First-principles data

[NbO(C3H2O4)(C3H3O4)(H2O)2](aq) (pentagonal bipyramidal, singlet, ligand bound by 4 carboxyl O, protonated at carboxyl O; ligand, in any protonation state: malonate) was studied in B3LYP-D4/C-PCM with 12 explicit outer waters, where its avg. d(Nb–O_carboxyl) equals 2.137 Å, its mean bond length ⟨Nb–O_oxo⟩ equals 1.734 Å, its mean niobium–oxygen distance for inner-sphere water ligands equals 2.210 Å, its number of hydrogen bonds donated to outer-sphere water molecules equals 4 and its number of hydrogen bonds accepted from outer-sphere water molecules equals 6.